First-principles data

According to r2SCAN, ZnBe3Te4 (space group I-42m, tetragonal) has a net magnetization of 0.0 μB per atom.

According to r2SCAN, L21 YPd2Sn has a net magnetization of 0.0 μB per atom.